Calculated properties

## TiNb2Mo5 (I4/mmm)
PBEsol results
V/N: 15.8 Å³/atom

## Ni3Ag3Sn2 (R-3m), (11-20) slab, 10.9-Å-thick slab
r2SCAN+rVV10 results
WF: 4.65 eV

## Nb2CuZn3 (P63/mmc), Al(Zn), 1/18 substitution
HSE06 results
substitutional energy: -0.95 eV

## Mg2Zn3S3Te2 (R3m), (11-20) slab, 4.1-Å-thick slab
r2SCAN results
IP: 6.21 eV

## delafossite PdCoO2 (R-3m), Mn substituting for Co, 1 in 7
PBEsol results
density of states within about 0.4 eV of the Fermi energy: 0.385 states/eV per atom
degree of spin polarisation around EF: -14.45 %
M_tot per cell: 2.485 μB
maximum site-projected spin moment: 2.365 μB

## BeSnPAs (I212121), Bi(Sn), 1/10 substitution
PBEsol results
remark: doubtful: the moment doesn't fit the electron count, so bands are partly filled on this k-mesh
M_tot per cell: 0.852 μB
maximum site-projected spin moment: 0.083 μB

## PdCo2NiGe2 (P3m1), (11-20) slab, 4.0-Å-thick slab
HSE06 results
remark: doubtful: it includes the strain energy of another functional's geometry
surface energy σ: 0.89 J/m2

## Ga5AlN4As2 (Cm), neutral Ga vacancy (site 5 of 5), 36-atom cell, from the pure elements
optB88-vdW results
remark: doubtful: it includes the strain energy of another functional's geometry
E_f: 3.14 eV

## ordered Sn0.25Si0.25Ge0.5 (Imm2), (110) slab, 3.9-Å-thick slab passivated with hydrogen
r2SCAN results
slab thickness between the outermost non-H nuclei: 3.839 Å
d_min (non-H atoms only): 2.353 Å

## WTi2VC4 (C2/m), (010) surface, 6.0 Å film
PBEsol results
surface energy σ: 3.50 J/m2

## dihafnium silicide (P-62m), (10-10) slab, 18.8-Å-thick slab
v2-sregTM results
calculated band-gap energy: 0.00 eV

## Y2ScGa9 (P4/mmm)
r2SCAN+SOC results
density of states within about 0.4 eV of the Fermi energy: 0.362 states/eV per atom